| Formula | Space group | Case | Theory | Remark | Result | experimental value |
|---|---|---|---|---|---|---|
| Ti2InZn | P4/mmm | - | PET-OMat-S (machine-learned potential) | without LO-TO splitting | highest phonon wavenumber at q = 0 (without LO–TO splitting) 233 cm⁻¹ | - |
| NbRh | P4/mmm | - | WC | - | calculated VBM–CBM gap 0.0 eV | band gap 0 eV (L1_0, a metal, no gap) |
| SiCO2Cl | C2/m | - | SevenNet-0 (machine-learned potential) | - | formation enthalpy -1.1 eV atom⁻¹ | - |
| Ba2SrCaTe4 | Cmmm | - | PBEsol | doubtful | electron effective mass m* 0.34 m0 | - |
| LiBeAs | P63mc | - | PBEsol | - | bulk modulus B 74 GPa | - |
| Al3Ga2PAs4 | Imm2 | at 2 GPa | PBEsol | - | volume 22 A^3/atom | - |
| LaMg2Zn2 | I4/mmm | - | HISS | - | density of states N(E) averaged over approximately EF ± 0.2 eV 0.605 states/eV per atom | - |
| In3SnGe2Sb3 | R3 | - | SevenNet-l3i5 (machine-learned potential) | - | isotropic shear modulus μ (Hill approximation) 11.42 GPa; polycrystalline Young's modulus (Hill) 30.67 GPa; highest zone-center phonon frequency of the computed cell 123.2 cm⁻¹; mixing enthalpy with respect to P3m1 InSnSb and P3m1 InGeSb 5.939 meV/atom; ν (Hill average) 0.344; aggregate compressional wave velocity VP 2.754 km s⁻¹ | - |
| CaZnGa4O8 | F-43m | - | PBEsol+D3(BJ) | - | electron effective mass m* 0.24 m0 | - |
| Ga8PAs7 | R3m | - | PBE0 | - | calculated minimum direct band gap 2.077 eV | - |
| Nb8Ag | I4/mmm | biaxial ε∥ = -0.5%, (001) plane | MVS | - | density of states N(E) averaged over approximately EF ± 0.2 eV 0.929 states/eV per atom | - |
| AuAs | P4/nmm | - | HSE06 | - | calculated VBM–CBM gap 0.0 eV | - |
| Rh7Ga | Fm-3m | uniaxial strain ε = +2.4% along [001] | HSE06 | without LO-TO splitting | highest phonon wavenumber at q = 0 (without LO–TO splitting) 260 cm⁻¹ | - |
| In2CdF4 | I4/mmm | - | optB88-vdW | - | frequency of the lowest Γ-point optical mode (negative values denote imaginary frequencies) 57.29 cm⁻¹ | - |
| Ti3In3Al2 | P-62m | - | r2SCAN | - | density of states N(E) averaged over approximately EF ± 0.2 eV 0.800 states/eV per atom | - |
| K2OsO2Br3Cl | Fmm2 | - | MACE-MPA-0+D3(BJ) (machine-learned potential) | - | highest zone-center phonon frequency of the computed cell 900.0 cm⁻¹ | - |
| GaAl6As7 | R3m | - | GFN1-xTB (tight binding) | - | volume 22 A^3/atom | - |
| Cd3Pt2Au | P4/mmm | - | r2SCAN | - | unit-cell parameter a 3.003 angstrom; lattice parameter c 11.70 angstrom; density 14.54 g/cm³; mean NN distance 2.858 angstrom; avg. distance from Cd to its 12 NNs 2.924 angstrom | - |
| NbO2 | C2/m | - | PBEsol | - | bulk modulus B 161 GPa | NbO2 (tetragonal, I41/a): bulk modulus 234.55 GPa (298 K, isothermal, Hill average from single-crystal constants, ultrasonic pulse) |
| CsCl-type LiPd | Pm-3m | - | PET-MAD-S 1.6 (machine-learned potential) | without LO-TO splitting | highest phonon wavenumber at q = 0 (without LO–TO splitting) 379 cm⁻¹ | - |
| B7As2Sb5 | R3m | - | HSE06 | - | calculated minimum direct band gap 1.736 eV; directional harmonic mean hole mass ⟨1/mh*⟩⁻¹ 0.229 m0 | - |
| GaIn4P2As3 | Imm2 | - | PET-MAD-S 1.6 (machine-learned potential) | - | volume 26 A^3/atom | - |
| Au4Sn3 | I4/mmm | - | r2SCAN | - | frequency of the lowest Γ-point optical mode (negative values denote imaginary frequencies) 17.21 cm⁻¹ | - |
| LaAgZnAl2 | I-4m2 | - | HSE06 | without LO-TO splitting | highest phonon wavenumber at q = 0 (without LO–TO splitting) 350 cm⁻¹ | - |
| InGaO3 | Pcca | - | N12-SX | - | calculated VBM–CBM gap 3.3 eV | InGaO3 (β-Ga2O3 type, C2/m): band gap 3.3 eV (approximate) |
| Ba2IrZnN | P4/mmm | uniaxial strain ε = -1% along [110] | MACE-MPA-0 (machine-learned potential) | - | volume 27 A^3/atom | - |
| ZnTlAlSe3Te | P1 | - | PBEsol | - | volume 27 A^3/atom | - |
| In2Al3As3P2 | R3m | under an applied pressure of 3 GPa | PET-OMAD-S (machine-learned potential) | - | volume 23 A^3/atom | - |
| SnSi3 | P-4m2 | under an applied pressure of 1 GPa | PET-MAD-S 1.6 (machine-learned potential) | - | frequency of the lowest Γ-point optical mode (negative values denote imaginary frequencies) 109.3 cm⁻¹ | - |
| TlMgInCl6 | P312 | - | r2SCAN | - | volume 29 A^3/atom | - |
| stannite Cu2CdSiTe4 | I-42m | -2% uniaxial strain along [100] | r2SCAN | - | elastic strain energy 1.443 meV/atom; applied uniaxial stress (σ > 0 for tension) -0.811 GPa | - |
| CaGa2Se2Te2 | C2 | - | PBEsol | - | formation enthalpy -0.8 eV atom⁻¹ | - |